One impact of a neutral 15 eV He atom on pristine W(100) (at normal incidence, lateral offsets 1.86 Å and 1.91 Å from two W atoms at the top, surface at 0 K) was studied in r2SCAN molecular dynamics (remark: not checked against measurements; a longer run might end differently; one trajectory, not a mean), where its relaxed depth d of the He that remains, measured down from the host's highest atom equals -6.8 Å, its distance from the He that stays to the nearest W atom (after relaxing) equals 6.99 Å and its number of slab bonds broken and not re-formed between the remaining atoms after relaxation equals 0.00.